Computed values

Crystal	Symmetry	Case	Method	Result	lab value
TeZn	-	-	M05-2X	theoretical width of the largest electronic gap close to EF 4.735 eV; theoretical HOMO-LUMO gap 4.735 eV	band gap 2.26 eV (298 K)
In₇Zn	#225	Ni atom occupying a Zn lattice site (NiZn), sublattice concentration 1/4	HSE06	DOS within ~0.4 eV of EF 0.457 states/eV per atom	-
Ir2Ni3	R-3m	-	PBEsol	transverse sound velocity vt of the polycrystalline aggregate 3.016 km s⁻¹; θD from the mean sound velocity 436.0 K	-
Hf₆InN	#148	(11-20) surface plane, 12.6 Å thick layer	r2SCAN+SOC	electron work function 3.7 eV	-
ordered Ta₀.₅Nb₂.₅In	#139	-	HSE06	theoretical band gap 0.0 eV	-
Cr₂Mo	#194	neutral Cr vacancy defect (VCr) (12-fold site), 36-atom cell, Cr-rich growth conditions	MACE-MPA-0 (machine-learned potential)	formation enthalpy 1.9 eV	-
Co₄Fe₄NiPt	#38	-	PBEsol+DMFT	long-time d-shell moment in the paramagnet (maximum over sites) 2.081 μB; maximum instantaneous local moment of a d shell 2.516 μB	-
C₇NTa₄Ti₄	#12	pair in the close arrangement	r2SCAN	shortest N–N distance 3.061 Å	-
MoSi2-type PdTi₂	-	Ag atom occupying a Ti lattice site (AgTi), sublattice concentration 1/18	r2SCAN	substitution energy 1.3 eV	-
BaGa₂MgZn	#119	Al atom occupying a Ga lattice site (AlGa), Al doping level: 25%	MS1	DOS within ~0.4 eV of EF 0.481 states/eV per atom	-
IO₆PbSc	#149	neutral interstitial F atom (Fᵢ), 27-atom simulation cell	r2SCAN	theoretical width of the largest electronic gap close to EF 2.953 eV; theoretical HOMO-LUMO gap 0.000 eV	-
LaCo2Pt2Si	Cmmm	-	MACE-MPA-0 (machine-learned potential)	energy relative to the composition-weighted average of LaPt₄Si and LaCo₄Si in their Cmmm forms -80.89 meV/atom	-
YbNi2B2C	I4/mmm	-	r2SCAN	atomic volume 11 Å³/atom	-
MoTe₄Ti	#164	As atom occupying a Te lattice site (AsTe) (site 1 of 4), sublattice concentration 1/24	LDA	DOS within ~0.4 eV of EF 0.431 states/eV per atom	-
GaMg₂N₄P	#31	-	r2SCAN	bulk modulus K 171 GPa	-
CaNb₃O₆	#71	Cl atom occupying an O lattice site (ClO) (site 3 of 3), sublattice concentration 1/24	PBEsol	substitution energy 4.3 eV	-